Calculated properties

Q: What does r2SCAN+rVV10 give for 2,2,6,6-tetramethyl-3,5-heptanedione (enol) adsorbed on hydroxylated α-Al2O3(0001), with 15.3 bridging OH per nm² (coverage 0.73 per nm², intact)?
A: The net Bader charge of the adsorbate is 0.00 e and the vacuum level shift ΔE_vac due to adsorption is -0.46 eV.

Task: estimate the rev-vdW-DF2 result for CH2CCHC adsorbed on Co/Si-terminated CoSi2(110).
Answer: net Bader charge of the adsorbate -1.78 e, adsorbate-induced work function change, one adsorbate per 1.21 nm² -0.21 eV and maximum harmonic vibrational wavenumber of the adsorbate 3090 cm-1

Q: What does r2SCAN+rVV10 give for dicobalt hexacarbonyl tert-butylacetylene adsorbed on α-cristobalite SiO2(101) with 2.4 OSiMe3 and 2.4 OH per nm² (coverage 0.61 per nm², intact) (remark: one of several forms of this termination)?
A: The net Bader charge of the adsorbate is -0.02 e and the vacuum level shift ΔE_vac due to adsorption is -0.01 eV.

Task: estimate the r2SCAN+rVV10 result for PhSH adsorbed on Mo(110), with half a layer of O in threefold hollows (2×1) (coverage 0.89 per nm², intact).
Answer: net Bader charge of the adsorbate 0.15 e and ΔΦ -0.91 eV

Task: estimate the r2SCAN+rVV10 result for BCl₃ on an otherwise clean W(110) surface (coverage 0.88 per nm², intact) (remark: at best metastable, as a reacted form is lower in r2SCAN+rVV10).
Answer: net Bader charge of the adsorbate -0.93 e and ΔΦ -0.38 eV

Task: estimate the r2SCAN+rVV10 result for AlMe3 adsorbed on fluorinated β-Ga2O3(010), with 2.9 terminal F and 8.7 bridging F per nm² (coverage 0.73 per nm², intact) (remark: partly dissociated, with a bond stretched by over 18%; the surface is metastable, as it has a lower form; at best metastable, as a reacted form is lower in r2SCAN+rVV10).
Answer: net Bader charge of the adsorbate 0.47 e and vacuum level shift ΔE_vac due to adsorption -0.84 eV

Task: estimate the r2SCAN+rVV10 result for Ru(EtCp)2 adsorbed on Ru(0001), with a full layer of H in fcc hollows (coverage 0.99 per nm², intact).
Answer: net Bader charge of the adsorbate 0.06 e and ΔΦ -0.58 eV

Q: What does rev-vdW-DF2 give for cyclo[CH₂CH₂CH₂CH₂CH]* on Ni/Si-terminated NiSi(111)?
A: The net Bader charge of the adsorbate is -0.61 e, the adsorbate-induced work function change, one adsorbate per 1.16 nm² is -0.37 eV and the maximum harmonic vibrational wavenumber of the adsorbate is 2996 cm-1.

Q: What does r2SCAN+rVV10 give for Ti(C5Me5)(OMe)3 adsorbed on bare C54-TiSi2(001) (coverage 0.64 per nm², intact) (remark: partly dissociated, with a bond stretched by over 18%; the thin slab distorts; the surface is metastable, as it has a lower form)?
A: The net Bader charge of the adsorbate is -0.57 e and the ΔΦ is -0.62 eV.

Task: estimate the rev-vdW-DF2 result for CH₂CHC on Co/Si-terminated CoSi(100) with 9.4 preadsorbed SiCl per nm² (1.17 nm² cell) (remark: the layer rearranges into a higher form than its reference, and a lower one may exist).
Answer: net Bader charge of the adsorbate -1.52 e, Δφ on adsorption -0.11 eV and maximum harmonic vibrational wavenumber of the adsorbate 3174 cm-1

Task: estimate the rev-vdW-DF2 result for the CHCCH/Rh(211) adsorption system.
Answer: net Bader charge of the adsorbate -0.51 e, adsorbate-induced work function change, one adsorbate per 1.07 nm² -0.31 eV and maximum harmonic vibrational wavenumber of the adsorbate 2995 cm-1

Q: What does r2SCAN+rVV10 give for HBr adsorbed on Cl-terminated Si(111), with one Cl on each top Si atom (coverage 0.87 per nm², intact)?
A: The net Bader charge of the adsorbate is 0.00 e and the vacuum level shift ΔE_vac due to adsorption is 0.28 eV.

Q: What does rev-vdW-DF2 give for CH3CH2CH2CH adsorbed on Si-terminated HfSi(210) (axes b < c < a)?
A: The net Bader charge of the adsorbate is -1.18 e, the adsorbate-induced work function change, one adsorbate per 1.07 nm² is -0.48 eV and the maximum harmonic vibrational wavenumber of the adsorbate is 3013 cm-1.

Task: estimate the rev-vdW-DF2 result for IrH(PF3) adsorbed on Ir(111) (remark: some starts fell apart, so it may be short-lived).
Answer: net Bader charge of the adsorbate 0.02 e, adsorbate-induced work function change, one adsorbate per 1.03 nm² -0.04 eV and maximum harmonic vibrational wavenumber of the adsorbate 2097 cm-1

Task: estimate the r2SCAN+rVV10 result for iPrOH adsorbed on β-Si3N4(0001) with 6.0 OH and 6.0 NH per nm² (coverage 0.67 per nm², intact) (remark: the surface is metastable, as it has a lower form).
Answer: net Bader charge of the adsorbate 0.05 e and vacuum level shift ΔE_vac due to adsorption -0.74 eV

Task: estimate the r2SCAN+rVV10 result for SiH₄ on the bare (110) surface of rutile SnO₂ (coverage 0.78 per nm², intact) (remark: at best metastable, as a reacted form is lower in r2SCAN+rVV10).
Answer: net Bader charge of the adsorbate 0.10 e and vacuum level shift ΔE_vac due to adsorption -0.51 eV